First-principles data

According to r2SCAN-L, BiO6PbSb (P312) has a calculated band gap of 1.01 eV.
At the vdW-DF2 level, CoMn2Ni12 (C2/m) shows a calculated band gap of 0.00 eV.